Calculated properties

GGA-PBEsol run on altaite (lead(II) telluride) finished: melting temperature = 1141 K [measured: melting point = 925 °C (congruent melting point)]
GGA-PBEsol run on Ba2TiPbO6 (space group Amm2) finished: lattice parameter along the a axis = 8.143 Å, lattice parameter b = 5.939 Å, c-axis length = 6.005 Å, mass density = 7.155 g/cm^3, average nearest-neighbor distance = 2.128 Å, smallest first-neighbour distance of lead = 2.104 Å